Simulation summary

r2SCAN gives Al2P2SZn in No. 29 a compression modulus of 84 GPa.